DFT results

## surface reaction SiF2N(CH3)2(ad) → N(CH3)2(ad) + SiF2(ad) on Si-terminated TiSi2(021) (C49 phase, axis order a < c < b)
optB88-vdW//rev-vdW-DF2 results
remark: the same calculation in rev-vdW-DF2 missed its lab check
activation energy from the adsorbed reactant: 0.75 eV

## dissociation of adsorbed BH2OC(CF3)(CHC(CF3)(O)) into adsorbed BHOC(CF3)(CHC(CF3)(O)) and an adsorbed H atom on the (111) surface of Ir
optB88-vdW//rev-vdW-DF2 results
remark: the same calculation in rev-vdW-DF2 missed its lab check; a bond is so stretched that an adsorbate may be little more than its pieces; the saddle has no imaginary mode on a rigid slab; the barrier may be too low, as DFT didn't follow the whole path; the barrier may be far too high, as the path may not begin at the reactant's lowest pose
activation energy from the adsorbed reactant: 0.36 eV

## *CH2CC → *CHCC + *H over W(110)
r2SCAN+rVV10//rev-vdW-DF2 results
remark: the same calculation in rev-vdW-DF2 missed its lab check
activation energy from the adsorbed reactant: 0.72 eV

## *CH2CHCHC → *CHCHCHC + *H over Ru(10-11)
rev-vdW-DF2 results
remark: this method missed its lab check
activation energy from the adsorbed reactant: 0.37 eV

## *MoO2Br2 → *MoO2Br + *Br over Mo(111)
r2SCAN+rVV10//rev-vdW-DF2 results
remark: the same calculation in rev-vdW-DF2 missed its lab check; the barrier may be too low, as DFT didn't follow the whole path; it probably has a faster way to split
activation energy from the adsorbed reactant: 0.08 eV
ETS − E(gas-phase reactant): -7.07 eV

## reaction Ru(cyclo[CCHCHCHCHCH])* → Ru* + cyclo[CCHCHCHCHCH]* on Ru/Si-terminated CsCl-type RuSi(110)
r2SCAN+rVV10//rev-vdW-DF2 results
remark: the same calculation in rev-vdW-DF2 missed its lab check
activation energy from the adsorbed reactant: 1.39 eV

## surface decomposition of SiBr4* to SiBr3* + Br* on the Si termination of NbSi2(10-12)
optB88-vdW//rev-vdW-DF2 results
remark: the same calculation in rev-vdW-DF2 missed its lab check
activation energy from the adsorbed reactant: 0.32 eV
ETS − E(gas-phase reactant): -0.31 eV

## surface decomposition of AlH(CH3)2F* to AlH(CH3)2* + F* on the Al termination of RuAl(100)
RPBE//rev-vdW-DF2 results
activation energy from the adsorbed reactant: 0.41 eV

## CH2C(CH)NC(CH3)NC(CH2)CH2 dissociation into CH2C(CH2)NC(CH3)NCCH2 and CH on the Ni-terminated (100) surface of δ-Ni2Si (lattice axes b < a < c)
r2SCAN+rVV10//rev-vdW-DF2 results
remark: the same calculation in rev-vdW-DF2 missed its lab check
activation energy from the adsorbed reactant: 1.50 eV

## surface reaction Ir(CH2CHCH2)(CO)2_ads → Ir(CH2CHCH2)(CO)_ads + CO_ads at the Al/Ir-terminated (110) surface of IrAl
optB88-vdW//rev-vdW-DF2 results
remark: the same calculation in rev-vdW-DF2 missed its lab check
activation energy from the adsorbed reactant: 0.24 eV

## the reaction Ir(CH2CHCH2)* → Ir* + CH2CHCH2* on Si-terminated IrSi(011) (axes b < a < c)
rev-vdW-DF2 results
remark: this method missed its lab check; the surface itself rearranges; the barrier may be far too high, as the path may not begin at the reactant's lowest pose
activation energy from the adsorbed reactant: 1.58 eV

## *PF3 → *PF2 + *F over Co(0001)
r2SCAN+rVV10//rev-vdW-DF2 results
remark: the same calculation in rev-vdW-DF2 missed its lab check
activation energy from the adsorbed reactant: 1.09 eV
ETS − E(gas-phase reactant): -0.68 eV

## reaction cyclo[CH(SiCl)CHCHCHCH]* → cyclo[CH(Si)CHCHCHCH]* + Cl* on Mo/Si-terminated tetragonal MoSi2(110)
rev-vdW-DF2 results
remark: this method missed its lab check; the saddle is mainly another motion than the bond's breaking
activation energy from the adsorbed reactant: 0.62 eV

## surface reaction CH3NCN_ads → CH3N_ads + CN_ads on CoSi2(111), Si termination
RPBE//rev-vdW-DF2 results
activation energy from the adsorbed reactant: 1.05 eV

## the reaction BBB* → B2* + B* on Al-terminated θ-CuAl2(001)
rev-vdW-DF2 results
remark: this method missed its lab check; the saddle has no imaginary mode on a rigid slab
activation energy from the adsorbed reactant: 0.74 eV

## the reaction cyclo[CH(SiCl)CHCHCHCH]* → (Cp)* + SiCl* on Si-terminated NiSi2(111)
r2SCAN+rVV10//rev-vdW-DF2 results
remark: the same calculation in rev-vdW-DF2 missed its lab check
activation energy from the adsorbed reactant: 0.86 eV

## SiF3N(CH3)2* → N(CH3)2* + SiF3* on Si-terminated tetragonal WSi2(112)
r2SCAN+rVV10//rev-vdW-DF2 results
remark: the same calculation in rev-vdW-DF2 missed its lab check
activation energy from the adsorbed reactant: 0.70 eV
ETS − E(gas-phase reactant): -0.31 eV

## decomposition of chemisorbed or physisorbed AlI3 to surface-bound AlI2 and I on Al/Sc-terminated Al3Sc(111)
optB88-vdW//rev-vdW-DF2 results
remark: the same calculation in rev-vdW-DF2 missed its lab check
activation energy from the adsorbed reactant: 0.20 eV
ETS − E(gas-phase reactant): -2.35 eV

## the reaction CH3C* → CH2C* + H* on Rh(211)
RPBE//rev-vdW-DF2 results
activation energy from the adsorbed reactant: 0.81 eV

## decomposition of chemisorbed or physisorbed AlF3 to surface-bound AlF2 and F on Al/Rh-terminated RhAl(110)
optB88-vdW//rev-vdW-DF2 results
remark: the same calculation in rev-vdW-DF2 missed its lab check
activation energy from the adsorbed reactant: 0.67 eV
ETS − E(gas-phase reactant): -1.43 eV